ZnGeP2 (I-42d): theory against experiment

Lattice thermal conductivity at 300 K: calculated: Boltzmann equation in PET-MAD, on a structure that the potential relaxed and DFT didn't, by the Boltzmann equation in a learned potential 39.74 W/(m K) | lab: 0.35 W/(cm K), or 35 W/(m K) (thermal conductivity, chalcopyrite, single crystal); 36 W/(m K) (thermal conductivity, chalcopyrite, single crystal)